At the LDA on r²SCAN+rVV10 geometries level, a free-standing slab model of the anatase (I41/amd) TiO₂ (101) surface containing 6 cation layers (2×1 cell, bare, doped with 1 Sr for Ti and 1 O vacancy per 39 Å² cell, dopants in the second cation layer) (remark: the same calculation in r2SCAN+rVV10 missed its lab check) shows an E_seg, energy with the dopant at the segregated site minus that with it at the film center of -0.471 eV per Sr.